DFT results

Formula	Space group	System	Theory	Remark	Result
Mo	Im-3m	interstitial carbon paired with off-centre substitutional fluorine on the molybdenum site, supercell: 108 sites, separation: 2.51 Å, shared host neighbors: none, Mo neighbors: 5 for C, 5 for F	RPBE on rescaled r²SCAN geometries	not checked against measurements; may include binding to the vacancy beside F; the interaction reaches far, so further shells and periodic images may matter	binding energy E_b (positive values indicate an attractive interaction) 1.336 eV
Ru	P63/mmc	substitutional Mn-Mn pair on Ru sites, 96 atoms in the defect-free supercell	RPBE on rescaled r²SCAN geometries	the same calculation in r2SCAN missed its lab check on indium's pairs in Cu and Ag; the functionals find different magnetic states	binding energy (most stable structure identified, positive for attraction and negative for repulsion) 0.039 eV